Computed values

r²SCAN run on tetragonal ErPt2Si2 (I4/mmm, #139) finished: density of states at the Fermi level with spin-orbit coupling = 0.51 per eV per atom
r²SCAN run on orthorhombic Li8As2Po (Immm, #71) finished: number of electrons in occupied 4s states per As atom = 1.7, occupied As 4s band center relative to the valence band maximum = -9.68 eV, number of electrons in occupied 4p states per As atom = 4.9, occupied As 4p band center relative to the valence band maximum = -1.53 eV, number of electrons in occupied 6p states per Po atom = 5.2, occupied Po 6p band center relative to the valence band maximum = -2.78 eV
r²SCAN run on cubic MgPdPtGa (F-43m, #216) finished: number of electrons in occupied 4d states per Pd atom = 9.5, DOS-weighted average of E − E_F over occupied Pd 4d states = -3.47 eV, number of electrons in occupied 5d states per Pt atom = 9.2, DOS-weighted average of E − E_F over occupied Pt 5d states = -3.69 eV, number of electrons in occupied 4s states per Ga atom = 1.3, DOS-weighted average of E − E_F over occupied Ga 4s states = -7.49 eV
r²SCAN run on tetragonal WCr2Ni9 (P4/mmm, #123) finished: average W Bader charge = 0.85 e, average Cr Bader charge = 0.83 e, average Ni Bader charge = -0.28 e
r²SCAN run on ScMn2Sn2 (I4/mmm) finished: ħω_p = 3.58 eV, r.m.s. Fermi speed = 5.02 ×10⁵ m/s, ρ_0λ product = 22.1 ×10⁻¹⁶ Ω m², smallest intraband plasma frequency = 3.34 eV, plasma frequency along the direction where it is highest = 4.01 eV, ρλ along the most favorable axis = 17.0 ×10⁻¹⁶ Ω m²
r²SCAN run on cubic Mg2Ni6BC (Fm-3m, #225) finished: wavelength at the reflectance minimum = 430 nm, reflectivity at the bottom of the spectral dip = 40 %
r²SCAN + spin-orbit coupling run on C8H8Cl2O4S (P-1) finished: magnitude of the valence-band spin splitting = 0.00 meV, linear-in-k valence-band spin-splitting parameter = 0.00 eV Å, CB spin splitting = 0.00 meV, conduction-band spin-splitting coefficient α = 0.00 eV Å
HSE run on orthorhombic RaAsF (Cmcm, #63) finished: computed band gap E_g = 0.00 eV
r²SCAN run on tetragonal ZrRuPdGa (I-4m2, #119) finished: wavelength at the reflectance minimum = 490 nm, reflectivity at the bottom of the spectral dip = 48 %
r²SCAN run on rhombohedral In3Ga3Bi (R-3, #148) finished: computed SOC-corrected band gap = 0.00 eV
r²SCAN+rVV10 run on Tl3Fe2Se4 (C2/m) finished: net magnetic moment μ = 0.00 μB per atom
r²SCAN run on tetragonal Ba5Ge3 (P4/ncc, #130) finished: abs. cross section per particle volume (small sphere in water, 400–700 nm) = 16 μm²/μm³, abs. cross section per particle volume (small sphere in water, 700–1350 nm) = 4.5 μm²/μm³
r²SCAN run on SrCa2Pt2 (P4/mbm) finished: imaginary dielectric function ε_2 (interband only) at 0.5 eV = 46, imaginary dielectric function ε_2 (interband only) at 0.75 eV = 35, imaginary dielectric function ε_2 (interband only) at 1 eV = 19, imaginary dielectric function ε_2 (interband only) at 1.25 eV = 20, imaginary dielectric function ε_2 (interband only) at 1.5 eV = 25, imaginary dielectric function ε_2 (interband only) at 2 eV = 16
r²SCAN run on hexagonal Mg4RuIrSn2 (P-6m2, #187) finished: number of electrons in occupied 5p states per Sn atom = 3.3, DOS-weighted average of E − E_F over occupied Sn 5p states = -3.19 eV
r²SCAN+rVV10 run on monoclinic Rb3Pm2HoSe6 (C2/m, #12) finished: formation energy from the elements = -2.03 eV/atom
r²SCAN run on hexagonal Y2Pt7Al12 (P-6, #174) finished: abs. cross section per particle volume (small sphere in water, 400–700 nm) = 17 μm²/μm³, abs. cross section per particle volume (small sphere in water, 700–1350 nm) = 5.1 μm²/μm³
r²SCAN+U+rVV10 run on SnV3Cl8 (R-3m) finished: m_h* (ab plane) = 3.9 m₀
r²SCAN run on MnAg3Au12 (P4/mmm) finished: average Mn Bader charge = 1.10 e, average Ag Bader charge = 0.29 e, average Au Bader charge = -0.16 e
r²SCAN run on orthorhombic LiMg3Zn (Cmcm, #63) finished: Bader volume averaged over Li sites = 3.9 Å^3, Bader volume averaged over Mg sites = 12.8 Å^3, Bader volume averaged over Zn sites = 49.5 Å^3
r²SCAN run on rhombohedral Lu3AlO6 (R-3, #148) finished: m_h* (ab plane) = 3.4 m₀, m*_h,∥c = 2.4 m₀
r²SCAN run on Mg3(BO3)2 (R-3c) finished: effective mass of electrons = 0.46 m₀
r²SCAN run on orthorhombic Mg3MoN4 (Pmn21, #31) finished: electron DOS effective mass = 8.7 m₀, conduction-band effective DOS at 300 K = 6.4e+20 per cm³, energy separation between the two lowest conduction bands = 0.00 eV, hole effective mass = 2.3 m₀, density of states effective mass of holes = 4.3 m₀, valence band effective density of states N_v at 300 K = 2.2e+20 per cm³
r²SCAN+rVV10 run on trigonal Gd2AlSiI2 (P3m1, #156) finished: net magnetic moment μ = 0.00 μB per atom
r²SCAN+rVV10 shifted to the HSE06 gap run on monoclinic Cs3La2PuSe6 (C2/m, #12) finished: zero-frequency electronic refractive index = 2.12, ion-clamped dielectric constant = 4.49, RI at 589 nm = 2.20, Δn (long-wavelength limit) = 0.095, optical birefringence at 589 nm = 0.119, threshold energy for direct absorption of 1 per micrometer = 3.02 eV